Crystal & Case & Functional & Remark & Result \\
\hline
gaseous Ru(allyl)(CO)2⁺ & cation of: (allyl)dicarbonylruthenium & ωB97M-V//ωB97X-D3(BJ) & - & ground-state spin multiplicity 1 \\
the gas-phase dissociation SF5 → SF4 + F & - & CCSD(T)//ωB97X-D3(BJ) & not checked against measurements & bond dissociation energy at 0 K 1.61 eV \\
bilayer of α-In2Se3-type Ga2S3 (fourfold side down) on α-In2Se3-type Ga2S3 (fourfold side up) in AcBbA BaAcB stacking & stacking sequence read from the bottom up, capital letters denote anions & r2SCAN+rVV10 & not checked against measurements & theoretical band gap 2.1 eV \\
reaction AlCl3(AsH3)(g) + e⁻ → AlCl2(AsH3)⁻(g, weakly bound fragment complex) + Cl(g) & - & PBE0-D3(BJ)//ωB97X-D3(BJ) & not checked against measurements & thermochemical threshold energy at 0 K 3.14 eV \\
the gas-phase dissociative electron attachment e⁻ + PdOCl → PdCl⁻ + O & - & r2SCAN-D4//ωB97X-D3(BJ) & not checked against measurements & thermochemical threshold energy at 0 K 1.25 eV \\
F_O in amorphous In-Ga-Zn-O (In:Ga:Zn = 10:1:1) & O site, original bond lengths 1.97 Å (Zn), 2.13 Å (In), 2.15 Å (Ga), 2.21 Å (In) & HSE06 (relaxed in HSE06) & a learned potential made the glass; not checked against measurements; one site in one model & reaction energy of filling the O vacancy (negative if favourable) (from ½F2, charge +2 when empty and +1 when filled, Fermi level at the conduction band minimum) -4.02 eV \\
antipolar orthorhombic (Pbca) Hf0.5Zr0.5O2 with In on 12.5% of the cation sites and Ta on 12.5% of the cation sites & stress-free, one quasi-random Hf12Zr12In4Ta4O64 cell & DFT (PBEsol) & not checked against measurements & theoretical band gap (counting any defect levels) 3.6 eV \\
gas-phase reaction SiCl(CH3)3 + SiH(NH2)3 → SiH(CH3)3 + SiCl(NH2)3 & second reactant: a molecular model of a hydride on nitride; surface modeled: silicon nitride & r2SCAN-D4//ωB97X-D3(BJ) & not checked against measurements & reaction enthalpy at 298 K -2.5 kJ/mol \\